First-principles data

At the HSE12s level, GaAlN2 [R3m] shows a lowest optical-branch frequency at the BZ center (negative for an imaginary mode) of 121.7 1/cm.

According to DFT-r2SCAN, Al3BP3Sb [P3m1] (4 GPa) has a lowest optical-branch frequency at the BZ center (negative for an imaginary mode) of 45.23 1/cm.

According to DFT-HSE06, ZrPd2Au [I4/mmm] (at 20 GPa) has a lowest optical-branch frequency at the BZ center (negative for an imaginary mode) of 147.8 1/cm.

At the MACE-MPA-0 (machine-learned potential) level, Li2CdSnBr6 [R3] shows a lowest optical-branch frequency at the BZ center (negative for an imaginary mode) of 44.73 1/cm.

At the PET-OMAD-S (machine-learned potential) level, Mg2Ti2Zr [I4/mmm] (remark: doubtful: it relaxed to a cell whose proportions differ from the given one's by over 8%) shows a lowest optical-branch frequency at the BZ center (negative for an imaginary mode) of 103.2 1/cm.

According to rVV10, MgBi2Te4 [R-3m] (strained +1.2% in shear between [0001] and [1-100]) has a lowest optical-branch frequency at the BZ center (negative for an imaginary mode) of 27.75 1/cm.

According to PBEsol+D3, Cd2SnO4 [Pbam] has a lowest optical-branch frequency at the BZ center (negative for an imaginary mode) of 71.68 1/cm.

At the PET-MAD-S 1.6 (machine-learned potential) level, HfTi2Zn [P4/mmm] shows a lowest optical-branch frequency at the BZ center (negative for an imaginary mode) of 135.9 1/cm.

According to r2SCAN+D3(BJ), H4GeNCl3 [R3] (0.5 GPa) has a lowest optical-branch frequency at the BZ center (negative for an imaginary mode) of 47.80 1/cm.

According to DFT-PBEsol, Mg3HgTe4 [P-43m] has a lowest optical-branch frequency at the BZ center (negative for an imaginary mode) of 30.34 1/cm.

At the DFT-PBEsol level, ZnIn2 [I4/mcm] shows a lowest optical-branch frequency at the BZ center (negative for an imaginary mode) of 53.40 1/cm.

According to DFT-r2SCAN, InAl2B2As5 [R3m] has a lowest optical-branch frequency at the BZ center (negative for an imaginary mode) of 40.76 1/cm.

According to DFT-PBEsol, CaMg2Te3 [Immm] has a lowest optical-branch frequency at the BZ center (negative for an imaginary mode) of 61.14 1/cm, a direction-averaged optical dielectric constant of 8.220, an orientation-averaged phonon thermal conductivity at room temperature of 2.894 W/mK, an average lattice thermal conductivity of the isotopically pure crystal at room temperature of 2.919 W/mK and a long-wavelength index of refraction (isotropic average) of 2.867.

According to CHGNet 0.3.0 (machine-learned potential), NiSi2 [Fm-3m] has a lowest optical-branch frequency at the BZ center (negative for an imaginary mode) of -172.4 1/cm.

According to WC, Cs2PtF4Cl2 [I4/mmm] has a lowest optical-branch frequency at the BZ center (negative for an imaginary mode) of 41.49 1/cm.

According to MACE-MPA-0 (machine-learned potential), Ni2AgSn [Cmcm] has a lowest optical-branch frequency at the BZ center (negative for an imaginary mode) of 59.14 1/cm.

At the vdW-DF2 level, AlInSbBi [Pmm2] (ε_biax = -2.4% in the (010) plane, all other strains zero) shows a lowest optical-branch frequency at the BZ center (negative for an imaginary mode) of 31.48 1/cm.

At the DFT (LDA) level, silicon diselenide [Ibam] (8 GPa) shows a lowest optical-branch frequency at the BZ center (negative for an imaginary mode) of 91.99 1/cm.

According to DFT-PBEsol, Zn6In2N [Fm-3m] has a lowest optical-branch frequency at the BZ center (negative for an imaginary mode) of 48.76 1/cm, an electron-phonon coupling constant λ of 0.748 and a conduction-electron mean free path at room temperature of 6.060 nm.

According to DFT-PBEsol, CdHgS2 [Pmn2_1] has a lowest optical-branch frequency at the BZ center (negative for an imaginary mode) of 25.18 1/cm.

According to PET-MAD-S 1.6 (machine-learned potential), LaAlCO [P6_3mc] has a lowest optical-branch frequency at the BZ center (negative for an imaginary mode) of 83.91 1/cm.

According to DFT-PBEsol, Al5As4Sb [R3m] has a lowest optical-branch frequency at the BZ center (negative for an imaginary mode) of 42.53 1/cm.

According to DFT-r2SCAN, barium gallate [I4_1/a] has a lowest optical-branch frequency at the BZ center (negative for an imaginary mode) of -66.97 1/cm, a direction-averaged optical dielectric constant of 4.052, a long-wavelength index of refraction (isotropic average) of 2.013 and a linear birefringence (e-ray index minus o-ray index) of 0.090.

According to DFT-r2SCAN, silicon carbide [I2_12_12_1] (10 GPa) has a lowest optical-branch frequency at the BZ center (negative for an imaginary mode) of 245.4 1/cm.

According to PET-OMat-S (machine-learned potential), B20 NiSi [P213] (+2.4% uniaxial strain along [111]) has a lowest optical-branch frequency at the BZ center (negative for an imaginary mode) of 111.7 1/cm.

According to DFT-PBEsol, Hf4IrAu [P4/mmm] (uniaxial strain ε = +1% along [001]) has a lowest optical-branch frequency at the BZ center (negative for an imaginary mode) of 64.43 1/cm.

According to DFT-HSE06, Pt2Mo-type VNi2 [Immm] (+3% uniaxial strain along [001], other dimensions held) has a lowest optical-branch frequency at the BZ center (negative for an imaginary mode) of 178.9 1/cm.

According to DFT-PBEsol, Tl2CdGeS4 [I-42m] has a lowest optical-branch frequency at the BZ center (negative for an imaginary mode) of 22.21 1/cm.

At the rev-vdW-DF2 level, Hf2PtSe4Te2 [P3m1] shows a lowest optical-branch frequency at the BZ center (negative for an imaginary mode) of 12.22 1/cm.

According to DFT-PBEsol, Sr3Sc2O5Se [P4/mmm] (with the lattice vectors of Sr3Sc2O5Te) has a lowest optical-branch frequency at the BZ center (negative for an imaginary mode) of -39.72 1/cm, a direction-averaged optical dielectric constant of 4.826, a long-wavelength index of refraction (isotropic average) of 2.197 and a linear birefringence (e-ray index minus o-ray index) of -0.005.

According to DFT-HSE06, SrGa4 [I4/mmm] has a lowest optical-branch frequency at the BZ center (negative for an imaginary mode) of -36.76 1/cm.

According to DFT-PBEsol, Hg2SnPbP4 [I-4] has a lowest optical-branch frequency at the BZ center (negative for an imaginary mode) of 34.56 1/cm.